Computed values

FeSb2 [Pnnm] by r2SCAN => formation energy 0.1 eV per atom [experimental value: formation enthalpy = -15.1 kJ/mol (298 K)]